Compound	Symmetry	Method	Result
orthorhombic HfMg3Pt4	Pmma, No. 51	DFT (r2SCAN)	Hf 5d PDOS per atom integrated over occupied states 3.1; Hf 5d-band center vs. EF (occupied states) -3.55 eV; Pt 5d PDOS per atom integrated over occupied states 9.2; Pt 5d-band center vs. EF (occupied states) -3.71 eV
trigonal GeI6Sn2	P-31m, No. 162	r²SCAN+rVV10	I 5p PDOS per atom integrated over occupied states 5.2; occupied I 5p band center relative to the valence band maximum -2.19 eV
triclinic O24P6TiW3	P1, No. 1	r²SCAN+U	O 2p PDOS per atom integrated over occupied states 5.0; occupied O 2p band center relative to the valence band maximum -4.88 eV
cubic Ba2O6SeYb	Fm-3m, No. 225	DFT (r2SCAN)	Ba 5p PDOS per atom integrated over occupied states 5.9; occupied Ba 5p band center relative to the valence band maximum -12.19 eV; Yb 5d PDOS per atom integrated over occupied states 1.2; occupied Yb 5d band center relative to the valence band maximum -3.97 eV; Yb 4f PDOS per atom integrated over occupied states 13.2; occupied Yb 4f band center relative to the valence band maximum -1.59 eV
Sc2Co3Ge5	C2/c	DFT (r2SCAN)	Sc 3d PDOS per atom integrated over occupied states 1.9; Sc 3d-band center vs. EF (occupied states) -2.37 eV; Co 3d PDOS per atom integrated over occupied states 8.0; Co 3d-band center vs. EF (occupied states) -2.04 eV; Ge 4s PDOS per atom integrated over occupied states 1.4; Ge 4s-band center vs. EF (occupied states) -9.29 eV
orthorhombic CoErGa	Pnma, No. 62	DFT (r2SCAN)	Er 5d PDOS per atom integrated over occupied states 2.2; Er 5d-band center vs. EF (occupied states) -2.30 eV; Co 3d PDOS per atom integrated over occupied states 7.8; Co 3d-band center vs. EF (occupied states) -1.93 eV; Ga 4s PDOS per atom integrated over occupied states 1.2; Ga 4s-band center vs. EF (occupied states) -6.80 eV
pyrochlore Ir2Lu2O7	-	DFT (r2SCAN)	O 2p PDOS per atom integrated over occupied states 4.9; O 2p-band center vs. EF (occupied states) -4.55 eV
monoclinic CsHgTe2Tl	P2/c, No. 13	r²SCAN+rVV10	Cs 5p PDOS per atom integrated over occupied states 6.0; occupied Cs 5p band center relative to the valence band maximum -8.89 eV; Tl 6s PDOS per atom integrated over occupied states 1.9; occupied Tl 6s band center relative to the valence band maximum -5.03 eV; Tl 6p PDOS per atom integrated over occupied states 1.4; Hg 5d PDOS per atom integrated over occupied states 9.9
rhombohedral strontium nitride fluoride	R-3m, No. 166	DFT (r2SCAN)	N 2p PDOS per atom integrated over occupied states 4.9; occupied N 2p band center relative to the valence band maximum -0.35 eV; F 2p PDOS per atom integrated over occupied states 5.8; occupied F 2p band center relative to the valence band maximum -6.08 eV
hexagonal CaCuGe	P63/mmc, No. 194	DFT (r2SCAN)	Cu 3d PDOS per atom integrated over occupied states 9.7; Cu 3d-band center vs. EF (occupied states) -3.04 eV; Ge 4s PDOS per atom integrated over occupied states 1.6; Ge 4s-band center vs. EF (occupied states) -8.32 eV; Ge 4p PDOS per atom integrated over occupied states 3.8; Ge 4p-band center vs. EF (occupied states) -2.01 eV
triclinic Cu2F6In	P-1, No. 2	r²SCAN+U	Cu 3d PDOS per atom integrated over occupied states 9.5; occupied Cu 3d band center relative to the valence band maximum -2.84 eV; In 5s PDOS per atom integrated over occupied states 0.4; occupied In 5s band center relative to the valence band maximum -8.43 eV; In 5p PDOS per atom integrated over occupied states 0.5; occupied In 5p band center relative to the valence band maximum -6.80 eV
hexagonal FeLu6Sb2	P-62m, No. 189	DFT (r2SCAN)	Lu 5d PDOS per atom integrated over occupied states 2.2; Lu 5d-band center vs. EF (occupied states) -1.90 eV; Lu 4f PDOS per atom integrated over occupied states 14; Lu 4f-band center vs. EF (occupied states) -5.10 eV; Fe 3d PDOS per atom integrated over occupied states 6.7; Fe 3d-band center vs. EF (occupied states) -2.39 eV
shandite-type Pb2Pd3Se2	-	DFT (r2SCAN)	Se 4p PDOS per atom integrated over occupied states 4.4; Se 4p-band center vs. EF (occupied states) -3.50 eV
rhombohedral Ni2ThZn	R-3m, No. 166	DFT (r2SCAN)	Th 6d PDOS per atom integrated over occupied states 3.2; Th 6d-band center vs. EF (occupied states) -2.70 eV; Th 5f PDOS per atom integrated over occupied states 0.6; Th 5f-band center vs. EF (occupied states) -1.89 eV; Ni 3d PDOS per atom integrated over occupied states 8.9; Ni 3d-band center vs. EF (occupied states) -2.12 eV
tetragonal GeLa3N	P4/mbm, No. 127	r²SCAN+rVV10	La 5d PDOS per atom integrated over occupied states 1.9; La 5d-band center vs. EF (occupied states) -2.00 eV; La 4f PDOS per atom integrated over occupied states 0.2; La 4f-band center vs. EF (occupied states) -2.05 eV; Ge 4s PDOS per atom integrated over occupied states 1.4; Ge 4s-band center vs. EF (occupied states) -7.96 eV
hexagonal Cu4Ge2Mn3	P-62m, No. 189	DFT (r2SCAN)	Mn 3d PDOS per atom integrated over occupied states 5.7; Mn 3d-band center vs. EF (occupied states) -3.04 eV; Cu 3d PDOS per atom integrated over occupied states 9.7; Cu 3d-band center vs. EF (occupied states) -3.29 eV; Ge 4s PDOS per atom integrated over occupied states 1.5; Ge 4s-band center vs. EF (occupied states) -9.45 eV
tetragonal As3La2NiPd4	P-4m2, No. 115	DFT (r2SCAN)	Pd 4d PDOS per atom integrated over occupied states 9.2; Pd 4d-band center vs. EF (occupied states) -3.50 eV; As 4s PDOS per atom integrated over occupied states 1.5; As 4s-band center vs. EF (occupied states) -11.69 eV; As 4p PDOS per atom integrated over occupied states 3.6; As 4p-band center vs. EF (occupied states) -3.77 eV
tetragonal GaMgO4V	P41, No. 76	r²SCAN+U	Ga 4s PDOS per atom integrated over occupied states 0.5; occupied Ga 4s band center relative to the valence band maximum -7.09 eV; Ga 4p PDOS per atom integrated over occupied states 0.7; occupied Ga 4p band center relative to the valence band maximum -5.28 eV; V 3d PDOS per atom integrated over occupied states 3.1; occupied V 3d band center relative to the valence band maximum -2.06 eV
tetragonal Hf2MnPt	P4/mmm, No. 123	DFT (r2SCAN)	Hf 5d PDOS per atom integrated over occupied states 3.1; Hf 5d-band center vs. EF (occupied states) -2.66 eV; Mn 3d PDOS per atom integrated over occupied states 5.7; Mn 3d-band center vs. EF (occupied states) -2.25 eV; Pt 5d PDOS per atom integrated over occupied states 8.8; Pt 5d-band center vs. EF (occupied states) -4.40 eV
tetragonal H5PdRb3	P4/mbm, No. 127	DFT (r2SCAN)	Rb 4p PDOS per atom integrated over occupied states 6.0; occupied Rb 4p band center relative to the valence band maximum -10.68 eV; Pd 4d PDOS per atom integrated over occupied states 9.3; occupied Pd 4d band center relative to the valence band maximum -1.72 eV; H 1s PDOS per atom integrated over occupied states 1.4; occupied H 1s band center relative to the valence band maximum -1.94 eV
tetragonal Ce2CuLiO2Te2	P-4m2, No. 115	DFT (r2SCAN)	O 2p PDOS per atom integrated over occupied states 4.7; occupied O 2p band center relative to the valence band maximum -4.65 eV; Te 5s PDOS per atom integrated over occupied states 1.7; occupied Te 5s band center relative to the valence band maximum -11.83 eV; Te 5p PDOS per atom integrated over occupied states 4.9; occupied Te 5p band center relative to the valence band maximum -3.35 eV
ScZrCuGa	F-43m	DFT (r2SCAN)	Ga 4s PDOS per atom integrated over occupied states 1.2; Ga 4s-band center vs. EF (occupied states) -6.79 eV; Ga 4p PDOS per atom integrated over occupied states 2.7; Ga 4p-band center vs. EF (occupied states) -2.37 eV
orthorhombic MgO4RhZn	Imma, No. 74	DFT (r2SCAN)	Zn 3d PDOS per atom integrated over occupied states 9.9; Zn 3d-band center vs. EF (occupied states) -5.36 eV; Rh 4d PDOS per atom integrated over occupied states 7.0; Rh 4d-band center vs. EF (occupied states) -3.40 eV; O 2p PDOS per atom integrated over occupied states 5.1; O 2p-band center vs. EF (occupied states) -3.84 eV
orthorhombic PRuSc2	Amm2, No. 38	DFT (r2SCAN)	Sc 3d PDOS per atom integrated over occupied states 1.8; Sc 3d-band center vs. EF (occupied states) -2.17 eV; Ru 4d PDOS per atom integrated over occupied states 7.6; Ru 4d-band center vs. EF (occupied states) -2.28 eV; P 3p PDOS per atom integrated over occupied states 3.9; P 3p-band center vs. EF (occupied states) -4.04 eV
L21 Co2SiTi	-	DFT (r2SCAN)	Co 3d PDOS per atom integrated over occupied states 7.9; Co 3d-band center vs. EF (occupied states) -2.50 eV; Ti 3d PDOS per atom integrated over occupied states 3.0; Ti 3d-band center vs. EF (occupied states) -2.86 eV; Si 3p PDOS per atom integrated over occupied states 3.3; Si 3p-band center vs. EF (occupied states) -4.58 eV
triclinic Ag5Ga2Zn2	P-1, No. 2	DFT (r2SCAN)	Ag 4d PDOS per atom integrated over occupied states 9.8; Ag 4d-band center vs. EF (occupied states) -5.33 eV; Zn 3d PDOS per atom integrated over occupied states 10; Zn 3d-band center vs. EF (occupied states) -7.84 eV; Ga 4s PDOS per atom integrated over occupied states 1.4; Ga 4s-band center vs. EF (occupied states) -6.35 eV
monoclinic BaGa2O6Ti	C2/c, No. 15	DFT (r2SCAN)	Ba 5p PDOS per atom integrated over occupied states 5.9; occupied Ba 5p band center relative to the valence band maximum -10.02 eV; Ga 4s PDOS per atom integrated over occupied states 0.5; occupied Ga 4s band center relative to the valence band maximum -5.28 eV; Ga 4p PDOS per atom integrated over occupied states 0.8; occupied Ga 4p band center relative to the valence band maximum -2.91 eV
monoclinic Cl4LiSrTl	P21/m, No. 11	r²SCAN+rVV10	Tl 6s PDOS per atom integrated over occupied states 2.0; occupied Tl 6s band center relative to the valence band maximum -2.65 eV; Tl 6p PDOS per atom integrated over occupied states 0.7; Cl 3p PDOS per atom integrated over occupied states 5.7; occupied Cl 3p band center relative to the valence band maximum -1.42 eV
CaMnAmTiO6	Pc	r²SCAN+U	Mn 3d PDOS per atom integrated over occupied states 4.9; occupied Mn 3d band center relative to the valence band maximum -4.63 eV; Am 6d PDOS per atom integrated over occupied states 1.2; occupied Am 6d band center relative to the valence band maximum -4.75 eV; Am 5f PDOS per atom integrated over occupied states 6.2; occupied Am 5f band center relative to the valence band maximum -0.81 eV
tetragonal Al4CaMg8	I4/mmm, No. 139	DFT (r2SCAN)	Al 3p PDOS per atom integrated over occupied states 3.3; Al 3p-band center vs. EF (occupied states) -2.92 eV
Ca2AgAu4Al3	P-4m2	DFT (r2SCAN)	Ag 4d PDOS per atom integrated over occupied states 9.8; Ag 4d-band center vs. EF (occupied states) -4.89 eV; Au 5d PDOS per atom integrated over occupied states 9.7; Au 5d-band center vs. EF (occupied states) -5.31 eV; Al 3p PDOS per atom integrated over occupied states 2.6; Al 3p-band center vs. EF (occupied states) -3.15 eV
Sc2NiPt3Si4	P-4m2	DFT (r2SCAN)	Sc 3d PDOS per atom integrated over occupied states 1.8; Sc 3d-band center vs. EF (occupied states) -2.22 eV; Ni 3d PDOS per atom integrated over occupied states 8.8; Ni 3d-band center vs. EF (occupied states) -2.52 eV; Pt 5d PDOS per atom integrated over occupied states 8.9; Pt 5d-band center vs. EF (occupied states) -4.84 eV